Calculated properties

Formula; Symmetry; Case; Theory; Remark; Highest Γ-point phonon frequency [cm^-1]
BaAl2SiSe6; P1; +1.2% biaxial strain in the (010) plane; hybrid DFT (HSE06); without LO-TO splitting; 447
B2 MnPd; -; +1% biaxial strain in the (110) plane; DFT-PBEsol; "not the ground state; without LO-TO splitting"; 212